Calculated properties

LiZrPtGa (F-43m, no. 216)
functional: DFT (PBEsol)
mean electronic relative permittivity: 17.61
long-wavelength refractive index (mean over directions): 4.197
birefringence (extraordinary less ordinary index): 0.000

Y2SbTe (R3m)
functional: DFT (PBEsol)
bulk modulus: 65 GPa